At the r²SCAN level, an In atom (bonded to 5 O; 3.74 Å from the defect) at an O vacancy holding one H (charge -1; as H on metal; the missing O was bonded to 1 In and 2 Zn; nearest metals Zn at 1.9 Å, In at 2.2 Å, Zn at 2.4 Å, Ga at 3.0 Å and Zn at 3.5 Å) in InGaZnO4 in the amorphous state (remark: such values missed their lab check, which had only other elements; a learned potential made the glass; metals trap two of the electrons, and in HSE06 such forms are almost never as stable as charge +1) shows a quadrupole coupling C_Q of ¹¹⁵In of 219 MHz and a field-gradient asymmetry η of 0.78.